Al_Co substitutional defect at the coincidence-site interface of B20-type CoSi(001) and N-terminated TiN(111), most stable site, one solute atom per 1.15 nm², matched at 6:15 surface cells, rotated by 0°, TiN strained by 1.5% and -2.4% | DFT-r2SCAN (remark: an idealized interface, with no sites tried inside the TiN; r2SCAN probably overstates its magnetism; may not be fully relaxed; the host has moments that may be an artifact; the interface was relaxed in a higher electronic state) | distance from the Al solute to the nearest N atom: 1.89 angstrom | distance from the Al solute to the nearest Si atom: 2.34 angstrom | distance from the Al solute to the nearest Co atom: 2.50 angstrom | Bader charge of the aluminum solute: 2.42 e | m_Hirshfeld of the Al solute: 0.00 Bohr magnetons | aluminum solute atomic volume from Voronoi analysis: 10.8 Å3